{"compound": "OH-terminated α-cristobalite SiO₂(101) with 4.9 single Si-OH groups per nm²", "system": "band of the antisymmetric C-H stretch of CH3 bonded to O (6 modes per cell) at the reacting site before the step O-Hf(OMe)3* + H2S → O-Hf(OMe)2(SH)* + MeOH (earlier: Hf(OMe)4 monomer binds at O-H and loses OMe as MeOH), 1.6 nm² cell", "method": "rev-vdW-DF2", "remark": "such values missed their lab check in r2SCAN+rVV10", "intensity-weighted mean harmonic frequency [cm⁻¹]": 2975}